* bare non-crystalline HfO2, surface Hf atom (bonded to 5 O, and to Cl of the adsorbate; 1.7 Å below the adsorbate-free surface's top heavy atom) beside reacted SiMe3Cl (split into C3H9Si (on O) and Cl (on Hf)), at a coverage of 0.84/nm²: r²SCAN on r²SCAN+rVV10 geometries (remark: one small patch, and a learned potential made the glass; other products may be lower) Bader charge on Hf in the ground state 2.61 e, Bader charge of Hf with the core hole (hole charge included) 2.71 e
* Ru2Al3 (space group I4/mmm, No. 139), sodium on the ruthenium site: r²SCAN q_Bader(Na) 0.72 e, local magnetic moment on Na 0 μ_B, trace of the relaxation volume tensor 9.0 Å^3, shortest sodium-aluminum distance 2.72 angstrom, shortest sodium-ruthenium distance 2.79 angstrom
* BeTe (beryllium telluride) (space group F-43m, No. 216), under (111)[11-2] shear, all other stress components relaxed: r²SCAN (remark: on a coarse k-mesh that may miss the band edges) bandgap at the r2SCAN peak stress 0.28 eV
* amorphous In-Ga oxide (In:Ga = 1:2), In atom (bonded to 5 O; 3.94 Å from the defect) at interstitial H (charge +1; as a hydroxyl; nearest metals Ga at 2.3 Å, Ga at 2.4 Å, In at 2.8 Å, Ga at 3.0 Å and Ga at 3.0 Å): HSE06 on r²SCAN geometries (remark: such values missed their lab check, which had only other elements; a learned potential made the glass; the sign means little, as η is near 1) indium-115 quadrupolar coupling C_Q -279 MHz
* reactant complex (RC) of WOF4 + HN(CH3)2 → WO(N(CH3)2)F3 + HF, a gas-phase protolysis, singlet spin state: ωB97M-V//ωB97X-D3(BJ) (remark: not checked against measurements) enthalpy at 298 K with respect to the infinitely separated reactants -123.0 kJ/mol
* TaB2 (tantalum diboride) (space group P6/mmm, No. 191), palladium diffusing interstitially: optB86b-vdW on r²SCAN geometries (remark: not checked against measurements) migration energy in the (001) plane 4.13 eV, upper bound on the migration barrier for three-dimensional diffusion 4.17 eV, dissolution energy of Pd at the rate-limiting saddle point (reference: bulk palladium) 10.62 eV, E_int − E_min, with E_int for the true interstitial and E_min for the lowest-energy form, on a host site 3.98 eV, interstitial migration energy E_m along a path that never takes a substitutional site 0.15 eV
* the reaction CH3OH* → CH3O* + H* on Mo(110) precovered with 3.6 PF3 per nm², 1.12 nm² cell: r²SCAN+rVV10//rev-vdW-DF2 (remark: the same calculation in rev-vdW-DF2 missed its lab check on clean surfaces' barriers) activation energy (E_a) relative to the adsorbed reactant state 0.51 eV, reverse E_a relative to isolated adsorbed products 1.97 eV, transition-state energy relative to that on the clean surface, both referenced to the gas phase -0.08 eV
* AlN (space group P63mc), ordered alloy with B on 1 of 8 Al sites, wurtzite structure, neutral Al7BN8 cell of symmetry P3m1, in tension along [0001], other stresses relaxed: r²SCAN (remark: the structure may change to another form before the highest stress) strain energy at 19.1% tensile strain 249.2 meV per atom, strain energy at 20.3% tensile strain 274.3 meV per atom, strain energy at 21.6% tensile strain 298.0 meV per atom
* CoAl(110)/w-ZnO(0001)/CoAl(110) heterostructure under short-circuit boundary conditions, 8 cation planes thick, CsCl-type CoAl strained to fit the film, single domain: r²SCAN+rVV10 (remark: not checked against measurements; an interface reacted) mid-film ε_⊥ (vs. bulk clamped to the film's in-plane lattice) 0.4 %
* AlSb (aluminium antimonide) (space group F-43m, No. 216), interstitial iron, charge state 0, 2 unpaired spins: r²SCAN direction-independent on-site spring constant k of iron 2.0 eV/Å²
* β-Si3N4(0001) with 6.0 NH2 and 6.0 NH per nm², band of the twist of CH2 bonded to C and N (the higher in wavenumber of 2 such; one mode per cell) at the reacting site before the step N-Hf(NH2)(NEtMe)2* + NH3 → N-Hf(NH2)2(NEtMe)* + HNEtMe (earlier: Hf(NEtMe)4 binds at N-H and loses NEtMe as HNEtMe, then NH3 replaces the grafted group's NEtMe with NH2, releasing HNEtMe), 1.5 nm² cell: rev-vdW-DF2 (remark: such values missed their lab check in r2SCAN+rVV10) band position (harmonic approximation) 1290 cm^-1
* TaN (tantalum(III) nitride) (space group Fm-3m, No. 225), self-supporting film (orientation (110), thickness 1.09 nm), number of atomic layers: 7, T: 300 K, transport axis: [1-10]: r²SCAN (remark: not checked against measurements; magnetic here, unlike the bulk, perhaps spuriously) ballistic conductance divided by width (G_b/W) 8.61 G₀/nm, ballistic conductance per unit cross-sectional area 0.613 ×10¹⁵ S/m², ballistic conductance per unit area relative to bulk 0.372, σ/σ_bulk (same constant τ) 0.181, ratio of majority-spin to total ballistic conductance 50 %
* amorphous In-Ga-Zn-O (In:Ga:Zn = 1:4:1), O atom (neighbours Ga at 1.83 Å (which has 4 O), Ga at 1.88 Å (5 O), In at 2.14 Å (5 O)), no defects, quench #2, broadening = 1 eV, energy calibrated to expt. ZnO peak: r²SCAN with a full core hole (remark: such values missed their lab check; a learned potential made the glass) E_onset (O K-edge, σ = 0.25 Mb) 532.28 eV, O K-edge absorption centroid position in the 528–548 eV window 538.80 eV, 1st peak energy in O K-XANES (of 5 peaks) 533.7 eV, energy of the 2nd of 5 maxima in the oxygen K-edge X-ray absorption spectrum 537.0 eV, energy position of peak 3 of 5 in the O K-edge absorption spectrum 539.2 eV, O K-edge XAS peak position (4th of 5 peaks) 543.0 eV
* (001)-oriented polar orthorhombic Hf0.5Zr0.5O2 (space group Pca2_1) between short-circuited titanium-terminated TiN(111) electrodes, 8 cation planes thick, ordered alloy, rock-salt TiN strained to fit the film, abrupt single-domain model, polarization counted from cubic fluorite, with 1/2 O added and 1/2 H added for each outermost cation at its top interface, polarized toward the top interface: PBEsol on r²SCAN+rVV10 geometries (remark: the same calculation in HSE06 missed its lab check) electron SBH at the interface on the tail side of the polarization vector 0.79 eV, Φ_n (P pointing toward the interface) 0.92 eV, depth of the valence-band maximum below the electrode Fermi level (P away from the interface) 3.27 eV, hole SBH at the interface on the head side of the polarization vector 3.15 eV
* amorphous gallium-zinc oxide (5:1 Ga:Zn), O atom (bonded to 3 Ga; 2.67 Å from the defect) at an O vacancy with two H 2.7 and 4.2 Å away (charge +2; as one H on metal and a hydroxyl; the missing O was bonded to 3 Ga; the metals nearest to the vacant site are Ga at 2.0 Å, Ga at 2.1 Å, Ga at 2.4 Å, Ga at 2.8 Å and Ga at 3.4 Å): HSE06 on r²SCAN geometries (remark: such values missed their lab check; a learned potential made the glass) ¹⁷O quadrupolar coupling constant C_Q 5.50 MHz
* La-doped antipolar orthorhombic Pbca ZrO2 with 6.25% La on the cation sites and 1.56% charge-compensating O vacancies on the O sites, -1% biaxial strain relative to the polar phase's (111) plane, lowest-energy orientation for this phase, one Zr30La2O63 SQS cell: r²SCAN+rVV10 (remark: not checked against measurements) shortest pseudocubic lattice parameter 5.044 angstrom, middle pseudocubic lattice parameter 5.105 angstrom, longest pseudocubic lattice constant 5.272 angstrom